{"compound": "amorphous In-Ga-Zn oxide (In:Ga:Zn = 5:1:6)", "system": "Ga atom (bonded to 4 O at 1.81 to 1.88 Å), defect-free, quenched sample 6", "method": "LAK on r²SCAN geometries", "remark": "such values missed their lab check; a learned potential made the glass", "gallium-71 quadrupolar coupling C_Q [MHz]": 10.7}
{"compound": "amorphous indium gallium zinc oxide with an atomic ratio of In:Ga:Zn = 3:1:2", "system": "Ga atom (with a share of the trapped electrons; neighbours O at 1.86, 1.87 and 2.00 Å; nearest metal In at 2.68 Å; 2.76 Å from the defect) at interstitial H (charge -1; as a hydroxyl; nearest metals Zn at 2.6 Å, In at 2.8 Å, Ga at 2.8 Å, In at 2.8 Å and Zn at 2.9 Å)", "method": "HSE06 on r²SCAN geometries", "remark": "such values missed their lab check; a learned potential made the glass; it may ionize in a larger cell; metals trap two of the electrons, and in HSE06 such forms are almost never as stable as charge +1; the sign means little, as η is near 1", "gallium-71 quadrupolar coupling C_Q [MHz]": -21.8, "EFG asymmetry parameter η": 0.98}
{"compound": "the reaction CH3CH2NCH2* → CH2CH2NCH2* + H* on Al-terminated Ni2Al3(10-11)", "method": "optB88-vdW//rev-vdW-DF2", "remark": "the same calculation in rev-vdW-DF2 missed its lab check", "intrinsic activation energy of the surface step, from the adsorbed reactant [eV]": 1.71, "E_TS relative to the gas-phase reactant [eV]": -0.94}
{"compound": "initially clean Al(100) after adsorption of 9.4 S atoms per nm²", "system": "surface unit cell of 1.27 nm²", "method": "r²SCAN+rVV10", "remark": "a rebuilt layer, which a real surface needn't reach", "initial-state mean Bader charge of the surface aluminum atoms that go on to bond 2 added S [e]": 0.00, "mean net atomic charge (Bader) after modification, surface Al with 2 added S neighbors [e]": 1.09, "average initial length of the Al–Al back bonds left unbroken by the modification, for surface Al atoms that bond to 2 added S [angstrom]": 2.841, "⟨d(Al–Al)⟩ of the intact back bonds after modification for surface Al bonded to 2 of the added S atoms [angstrom]": 2.941}
{"compound": "wurtzite GaN", "system": "aluminum–manganese complex (Al(Ga)–Mn(Ga)), charge 0, spin 2, about Cs symmetry, nucleus: Ga with 4 N at 1.95 Å, 3.18 Å from the atom with the most spin, mean of 2 alike", "method": "r²SCAN on HSE06 geometries", "remark": "the isotropic part lacks core polarization; in a test radical the isotropic part was over 25% off the all-electron value", "gallium-69 contact hyperfine constant [MHz]": 18.0, "⁶⁹Ga anisotropic hyperfine parameter b (A∥ = a + 2b) [MHz]": 0.85}
{"compound": "α-cristobalite SiO2(101) with 4.9 single silanols per nm²", "system": "reaction O-Al(acac)2* + H2O + H2O → O-Al(OH)(acac)* + Hacac + H2O (co-reactant's ligand exchange; following O-H* + Al(acac)3 → O-Al(acac)2* + Hacac; the grafted Al is bonded to one O of the surface), 1.63 nm² cell", "method": "RPBE//r²SCAN+rVV10", "remark": "r2SCAN+rVV10 missed its lab check on barriers; no saddle was found", "E(TS) − E(adsorbed reactants) [eV]": 0.23, "effective activation barrier E_eff (maximum height of any state above any preceding state, desorption included) [eV]": 0.89}
{"compound": "polar orthorhombic (Pca21) HfO2 with Nd on 6.25% of the cation sites and compensating vacancies on 1.56% of the O sites", "system": "clamped to the polar phase's (001) plane at -2% biaxial strain, in its own lowest orientation, one quasi-random Hf30Nd2O63 cell", "method": "r²SCAN+rVV10", "remark": "not checked against measurements", "smallest of the three pseudocubic lattice parameters [angstrom]": 4.940, "length of the middle pseudocubic axis [angstrom]": 5.153, "longest pseudocubic axis [angstrom]": 5.278}
{"compound": "aqueous conversion of [Pd(SO4)2(H2O)2]²⁻ (square planar, singlet, ligand bound by 2 sulfuryl O) to [Pd(SO4)2]²⁻ (square planar, singlet, ligand bound by 4 sulfuryl O)", "system": "balanced by liquid water; ligand, in any protonation state: sulfate", "method": "r²SCAN-D4/SMD//B3LYP-D4 with no outer waters", "remark": "not checked against measurements", "standard Gibbs free energy change at 25 °C [kJ/mol]": -5.2}
{"compound": "amorphous Ga2O3", "system": "O atom (bonded to 3 Ga; 3.46 Å from the defect) at an O vacancy (charge +2; the missing O was bonded to 4 Ga; nearest metals Ga at 2.1 Å, Ga at 2.2 Å, Ga at 2.3 Å, Ga at 2.5 Å and Ga at 3.4 Å)", "method": "HSE06 on r²SCAN geometries", "remark": "such values missed their lab check; a learned potential made the glass", "C_Q(¹⁷O) [MHz]": 6.12}
{"compound": "Ir(111)-(2×2) with 0.25 ML of O in fcc sites", "system": "surface Ir atom (bonded to 9 Ir, and to C of the adsorbate; 1.2 Å below the adsorbate-free surface's top heavy atom) beside intact adsorbed HCHO, surface concentration Γ = 0.98 nm⁻²", "method": "RPBE ΔSCF on r²SCAN+rVV10 geometries", "remark": "at best metastable, as a reacted form is lower", "Ir 4f7/2 binding energy (referenced to the Fermi level, calibrated to one measured line) [eV]": 60.34, "iridium 4f7/2 core-electron binding energy shift (ΔCEBE) from the same level in the substrate [eV]": -0.47}
{"compound": "amorphous Ga-Zn oxide (Ga:Zn = 1:5)", "system": "Zn atom (bonded to 4 O; 3.40 Å from the defect) at interstitial H (charge -1; as H on metal; nearest metals Zn at 1.7 Å, Ga at 1.8 Å, Zn at 2.2 Å, Zn at 3.0 Å and Zn at 3.1 Å)", "method": "r2SCAN meta-GGA", "remark": "not checked against measurements; a learned potential made the glass; usually not the lowest form at this charge; without the cell's charged background, about 0.2 eV higher per unit of positive charge; with the core hole its sign may differ", "initial-state Zn 1s binding energy relative to the average for zinc in the defect-free film [eV]": -0.05, "initial-state Zn 1s core-level binding energy shift relative to the same atom in the defect-free structure [eV]": -0.08}
{"compound": "zinc-blende BP", "system": "tantalum interstitial (Ta(i)), q = +1, without phonon-carrier scattering", "method": "r²SCAN + T-matrix and Boltzmann transport", "remark": "this method missed its lab check on dopants that give free carriers; rough, as it's largely extrapolated to long waves", "phononic thermal conductivity at 300 K with 1 × 10²¹ defects per cubic centimetre [W/mK]": 19.9}
{"compound": "SiH3(NMe2) adsorbed on bare TaC(100)", "system": "coverage 0.78 per nm², intact", "method": "rev-vdW-DF2", "remark": "the same calculation in r2SCAN+rVV10 missed its lab check", "E_slab+ads − E_slab − E_ads,free [eV]": -1.92}
{"compound": "H substituting for one Co atom at a depth of 4.3 Å in Co/Si-terminated CoSi(100)", "system": "H against the vacancy wall, formation of the vacancy counted", "method": "RPBE on rescaled rev-vdW-DF2 geometries", "remark": "the same calculation in rev-vdW-DF2 missed its lab check on pure metals; the clean slab may be magnetic", "substitutional energy of H in place of Co (H from ½ H2 gas, Co to FM bulk Co) [eV]": 1.91}
{"compound": "4H-SiC", "system": "silicon-site aluminum paired with silicon-site vanadium, most favourable atomic arrangement for each defect charge", "method": "r2SCAN meta-GGA", "remark": "not checked against measurements", "Ω_rel at q = 0 [Å3]": 5.5, "slope of the defect formation energy versus biaxial strain in the (001) plane (tensile positive) for charge state 0 [meV/%]": -179, "strain sensitivity of the defect formation energy under [100] uniaxial tensile stress, signed minimum over orientations (q = 0) [meV/%]": -77, "strain derivative of the defect formation energy for uniaxial stress along [100] (tensile strain positive), charge state 0, maximum over defect orientations [meV/%]": -69}
{"compound": "N_i migration along the (011) twin boundary of C54-phase TiSi2", "system": "with a the shortest axis and c the longest", "method": "GGA-PBEsol", "remark": "not checked against measurements", "energy of the defect at the boundary minus that of the same defect in bulk TiSi2 [eV]": -0.31}
{"compound": "near-interface Si dangling bond backed by three Si, HfO2 on Si(001)", "system": "0.7 Å into the Si from interface 2, the lower (001) face of Si against HfO2, total charge 0, reaction: Si-H + HF → Si-F + H2", "method": "r2SCAN meta-GGA", "remark": "one path at one site in one model; not checked against measurements", "relative energy of the initial configuration (zero: neutral passivated defect alone + gaseous HF) [eV]": -0.59, "TS energy vs. isolated neutral passivated site + HF(g) [eV]": 0.96, "final-state energy relative to the isolated neutral passivated site and gas-phase HF [eV]": -1.35, "ΔE(∞), reactants and products each at infinite separation [eV]": -1.38}
{"compound": "zircon-type ZrSiO4", "system": "lanthanum–hydrogen complex (La(Zr)–H(i)), most favourable atomic arrangement for each defect charge", "method": "HSEsol", "remark": "not checked against measurements", "lowest principal value of the force dipole tensor at defect charge q = 0 (positive when it dilates the crystal) [eV]": 23.2, "intermediate principal elastic dipole component, charge 0 (sign convention: positive = expansive) [eV]": 26.0, "maximum eigenvalue of the elastic dipole tensor P_ij for q = 0 (positive = expansive) [eV]": 30.6}
{"compound": "monoclinic ZrO2", "space_group": "P21/c", "system": "Sr on Zr's site next to Ta on Zr's site, charge -2, spin 1/2, about C1 symmetry, nucleus: Zr with 7 O at 1.99 to 2.32 Å, 3.92 Å from the atom with the most spin", "method": "PBEsol on HSE06 geometries", "∫(ρ↑ − ρ↓) dV over the atom's Voronoi cell [electrons]": 0.051}
{"compound": "tetragonal SrTiO3", "space_group": "I4/mcm", "system": "Rh on Ti's site, charge 0, spin 1/2, about C1 symmetry, nucleus: O with 2 Ti at 1.88 to 2.03 Å and 2 Sr at 2.65 to 2.69 Å, 4.25 Å from the atom with the most spin", "method": "PBEsol on HSE06 geometries", "remark": "some of the distortion may be the host's own", "¹⁷O hyperfine coupling (A_xx + A_yy + A_zz)/3 [MHz]": -1.09, "¹⁷O dipolar hyperfine coupling T (A∥ = a_iso + 2T) [MHz]": -2.75, "C_Q(¹⁷O) [MHz]": -0.59, "∫(ρ↑ − ρ↓) dV over the atom's Voronoi cell [electrons]": 0.017}
{"compound": "amorphous In-Ga-Zn oxide (In:Ga:Zn = 2:1:1)", "system": "O atom (bonded to 2 In, 1 Ga and 1 Zn; 3.18 Å from the defect) at an O vacancy holding one H (charge -1; as H on metal; the missing O was bonded to 1 Ga and 2 Zn; nearest metals Zn at 1.6 Å, Ga at 1.6 Å, Zn at 2.6 Å, Zn at 2.7 Å and Zn at 3.4 Å)", "method": "r2SCAN meta-GGA", "remark": "not checked against measurements; a learned potential made the glass; it may ionize in a larger cell; metals trap two of the electrons, and in HSE06 such forms are almost never as stable as charge +1; without the cell's charged background, about 0.2 eV higher per unit of positive charge; with the core hole its sign may differ", "initial-state O 1s binding energy relative to the average for oxygen in the defect-free film [eV]": -0.07, "initial-state O 1s core-level binding energy shift relative to the same atom in the defect-free structure [eV]": 0.01}
{"compound": "Al1 Ni1", "space_group": "Pm-3m", "system": "gallium atoms randomly occupying aluminum lattice sites, 12% of Al sites, equivalent to 6.1 per 100 total lattice sites, no thermal vibrations, isotropic average", "method": "PBEsol + Kubo-Greenwood", "remark": "the extrapolation to zero broadening is over 20% unsure; unreliable and perhaps mostly an artifact, as the method gives even the perfect crystal a sizable resistivity", "residual resistivity ρ_0 [μΩ·cm]": 0.83, "residual resistivity per unit defect concentration [μΩ cm per % of sites]": 0.14}
{"compound": "wurtzite GaN co-doped with Sr (25% of cation sites) and Si (25% of cation sites)", "system": "fully relaxed, single Ga24Sr12Si12N48 SQS", "method": "DFT-LDA", "remark": "not checked against measurements; functionals disagree widely", "squared thickness-mode coupling factor k_t² [%]": 1.2}
{"compound": "B2 Hf1", "space_group": "P6/mmm", "system": "tin diffusion via vacancies, occupying the Hf lattice site, associated with a missing Hf atom", "method": "optB86b-vdW on r²SCAN geometries", "remark": "not checked against measurements; an upper bound; activation energies built on it missed their lab check", "migration energy in the (001) plane [eV]": 5.55, "upper limit on the migration energy for diffusion in all three dimensions [eV]": 9.13, "E_saddle,max (solute hops) − E_min (solute–vacancy pair) [eV]": 0.72}